Computed values

Crystal & Symmetry & Case & Method & Remark & Transverse orbital magnetoresistance Δρ/ρ at Bλ = 100 T nm (averaged over three axes) [%] & Transverse orbital magnetoresistance Δρ/ρ at Bλ = 1000 T nm (averaged over three axes) [%] & Relative resistivity change from orbital motion in a longitudinal magnetic field, averaged over three axes at Bℓ = 100 T nm [%] & Relative resistivity change from orbital motion in a longitudinal magnetic field, averaged over three axes at Bℓ = 1000 T nm [%] \\
\hline
orthorhombic palladium monogermanide & - & r2SCAN-relaxed structure, b < a < c & LAK + Boltzmann transport with a constant mean free path & not checked against measurements & 1.3 & 32 & 0.53 & 11 \\
TiP-type zirconium monophosphide & - & r2SCAN lattice parameters and atomic positions & PBEsol + Boltzmann transport with a constant mean free path & not checked against measurements & 3.7 & 94 & 2.1 & 35 \\
CaIr3Si7 & R-3c & r2SCAN lattice parameters and atomic positions & LAK + Boltzmann transport with a constant mean free path & not checked against measurements & 2.2 & 48 & 1.0 & 21 \\
Zr5ZnSb3 & P63/mcm & r2SCAN structure & LAK + Boltzmann transport with a constant mean free path & not checked against measurements & 4.0 & 51 & 1.8 & 21 \\
La6Ge3I5 & C2/m & r2SCAN-relaxed structure, b < c < a & PBEsol + Boltzmann transport with a constant mean free path & not checked against measurements; without dispersion, so weakly bound layers or chains may lie too far apart & 2.7 & 71 & 1.1 & 15 \\
Al8Mo3 & C2/m & r2SCAN-relaxed structure, b < a < c & r²SCAN + Boltzmann transport with a constant mean free path & not checked against measurements; its Fermi surface is small, so slight doping could change this greatly; it has a gap, or nearly one, in some functional, so may be no metal & 3.8 & 190 & 0.66 & 5.2 \\
orthorhombic Y3Ge5 & - & r2SCAN-optimized geometry with lattice parameters a < c < b & PBEsol + Boltzmann transport with a constant mean free path & not checked against measurements & 3.6 & 77 & 1.2 & 17 \\
Ti2Ni2In & P4_2/mnm & r2SCAN lattice parameters and atomic positions & LAK + Boltzmann transport with a constant mean free path & not checked against measurements & 2.0 & 35 & 1.4 & 19 \\
Zr5ZnSn3 & P63/mcm & r2SCAN structure & r²SCAN + spin-orbit coupling + Boltzmann transport with a constant mean free path & not checked against measurements & 3.1 & 73 & 1.8 & 31 \\
HfPdSi & Pnma & r2SCAN-relaxed structure, b < a < c & r²SCAN + spin-orbit coupling + Boltzmann transport with a constant mean free path & not checked against measurements; its Fermi surface is small, so slight doping could change this greatly & 7.2 & 180 & 0.90 & 8.7 \\
1T-tantalum carbosulfide & - & r2SCAN lattice parameters and atomic positions & PBEsol + Boltzmann transport with a constant mean free path & not checked against measurements; without dispersion, so weakly bound layers or chains may lie too far apart & 1.7 & 58 & 1.3 & 22 \\
Cr3Si-type V3As & - & r2SCAN lattice parameters and atomic positions & PBEsol + Boltzmann transport with a constant mean free path & not checked against measurements & 3.0 & 76 & 0.95 & 11 \\
TaMo2B2 & P4/mbm & r2SCAN lattice parameters and atomic positions & HSE06 + Boltzmann transport with a constant mean free path & not checked against measurements & 1.4 & 28 & 0.61 & 12 \\
γ-Nb4N3 & - & r2SCAN lattice parameters and atomic positions & PBEsol + Boltzmann transport with a constant mean free path & not checked against measurements & 0.96 & 27 & 0.32 & 6.1 \\
MgAgSb & F-43m & r2SCAN structure & r²SCAN + Boltzmann transport with a constant mean free path & not checked against measurements; without dispersion, so weakly bound layers or chains may lie too far apart & 2.2 & 88 & 1.6 & 22 \\
Y2Ni12As7 & P-6 & r2SCAN structure & r²SCAN + Boltzmann transport with a constant mean free path & not checked against measurements & 2.2 & 75 & 1.0 & 22 \\
SrPtSi & P213 & r2SCAN structure & PBEsol + Boltzmann transport with a constant mean free path & not checked against measurements & 0.99 & 44 & 0.48 & 10 \\
divanadium hydride & I4_1/amd & r2SCAN lattice parameters and atomic positions & r²SCAN + Boltzmann transport with a constant mean free path & not checked against measurements & 1.6 & 39 & 0.78 & 13 \\
RhGe4 & P3_121 & r2SCAN lattice parameters and atomic positions & r²SCAN + Boltzmann transport with a constant mean free path & not checked against measurements & 2.0 & 76 & 1.3 & 44 \\
SrAg5 & P6/mmm & r2SCAN lattice parameters and atomic positions & PBEsol + Boltzmann transport with a constant mean free path & not checked against measurements & 4.0 & 67 & 2.0 & 27 \\
Cs4Au7Sn2 & R-3m & r2SCAN lattice parameters and atomic positions & HSE06 + Boltzmann transport with a constant mean free path & not checked against measurements & 1.5 & 37 & 1.1 & 32 \\
Ca5Pb3 & P6_3/mcm & r2SCAN lattice parameters and atomic positions & HSE06 + Boltzmann transport with a constant mean free path & not checked against measurements & 2.6 & 58 & 1.1 & 12 \\
Y3Ni7B2 & P63/mmc & r2SCAN structure & HSE06 + Boltzmann transport with a constant mean free path & not checked against measurements & 2.9 & 51 & 1.5 & 20 \\
Nb7P4 & C2/m & r2SCAN-relaxed structure, b < c < a & r²SCAN + Boltzmann transport with a constant mean free path & not checked against measurements & 5.6 & 99 & 3.4 & 46 \\